Computed values

Formula  Symmetry  Theory  Result
MgAl4  I4/m, #87  GGA-PBEsol  minimum optical phonon frequency ω_min at the Γ point (imaginary modes negative) 177.8 cm⁻¹; basal-plane ρ_e-ph at 300 K 4.392 μΩ·cm; c-axis ρ_e-ph at 300 K 3.831 μΩ·cm; electron-phonon interaction constant lambda 0.447; electron mean free path λ (300 K) 16.57 nm
GaAl2SbAs2  Imm2, #44  LDA  minimum optical phonon frequency ω_min at the Γ point (imaginary modes negative) 68.60 cm⁻¹